{"compound": "Ca2Rh5ZnB2", "space_group": "P4/mbm", "method": "r2SCAN meta-GGA", "imaginary part of the interband dielectric function at 3 eV": 10, "imaginary part of the interband dielectric function at 5 eV": 6.7}
{"compound": "VCuAu2", "space_group": "P4/mmm", "method": "r2SCAN meta-GGA", "imaginary part of the interband dielectric function at 3 eV": 11, "imaginary part of the interband dielectric function at 5 eV": 5.5}
{"compound": "orthorhombic TaCoNiRh", "space_group": "Pmmm, #47", "method": "r2SCAN meta-GGA", "imaginary part of the interband dielectric function at 3 eV": 32, "imaginary part of the interband dielectric function at 5 eV": 9.3}
{"compound": "tetragonal LiBa2Ag3Sb4", "space_group": "P-4m2, #115", "method": "r2SCAN+rVV10", "imaginary part of the interband dielectric function at 3 eV": 13, "imaginary part of the interband dielectric function at 5 eV": 6.8}
{"compound": "tetragonal ScZrAl", "space_group": "I4mm, #107", "method": "r2SCAN meta-GGA", "imaginary part of the interband dielectric function at 3 eV": 16, "imaginary part of the interband dielectric function at 5 eV": 7.3}
{"compound": "monoclinic Au8Zn2Sn", "space_group": "C2/m, #12", "method": "r2SCAN meta-GGA", "imaginary part of the interband dielectric function at 3 eV": 7.4, "imaginary part of the interband dielectric function at 5 eV": 4.7}
{"compound": "rhombohedral YIr12B6", "space_group": "R-3m, #166", "method": "r2SCAN meta-GGA", "imaginary part of the interband dielectric function at 3 eV": 18, "imaginary part of the interband dielectric function at 5 eV": 9.9}
{"compound": "hexagonal YRu6As4", "space_group": "P-6m2, #187", "method": "r2SCAN meta-GGA", "imaginary part of the interband dielectric function at 3 eV": 18, "imaginary part of the interband dielectric function at 5 eV": 10}